{"formula": "hexagonal Au5In", "sg": "P-62m", "xc": "DFT (PBEsol)", "ΔH_f [eV per atom]": -0.11}
{"formula": "tetragonal Ba2Au4Zn3Ga", "sg": "P-4m2", "case": "under biaxial strain of +4.5% in the (001) plane", "xc": "DFT (PBEsol)", "near-Fermi-level density of states (DOS, window half-width ≈ 0.2 eV) [states/eV per atom]": 0.375, "⟨σ_∥⟩ (tension positive) [GPa]": 2.664}
{"formula": "orthorhombic Ru6Al5Si", "sg": "Cmmm", "xc": "DFT (r2SCAN)", "average volume per atom [Å³/atom]": 13.1}
{"formula": "tetragonal Co4Ga3Pb", "sg": "P4/mmm", "xc": "PET-OMat-S (machine-learned potential)", "average volume per atom [Å³/atom]": 13.5}
{"formula": "rhombohedral Mg4Mn3S6Se", "sg": "R3m", "case": "constrained to the Mg4Hg3S6Se lattice", "xc": "hybrid DFT (HSE06)", "mean nearest-neighbor separation [angstrom]": 2.502, "mean distance between the manganese site and the 4 closest atoms [angstrom]": 2.518}
{"formula": "tetragonal CrPd4Au3", "sg": "I4/mmm", "xc": "PET-OMat-S (machine-learned potential)", "average volume per atom [Å³/atom]": 16.1}
{"formula": "Ni2SSe", "sg": "I-4m2", "xc": "PET-OMat-S (machine-learned potential)", "average volume per atom [Å³/atom]": 17.3}
{"formula": "Na6Si2O7", "sg": "C2/m", "xc": "hybrid DFT (HSE06)", "calculated bandgap [eV]": 4.15}